Computed values

Formula  Symmetry  System  Functional  Remark  Result
InGaAsBi  R3m, no. 160  (11-20) facet, thickness t = 8.8 Å  r2SCAN+D4  -  theoretical smallest direct gap 0.816 eV
Mo3WO12  Cm, no. 8  -  LDA  doubtful  hole mass (harmonic mean over directions) 1.687 m_e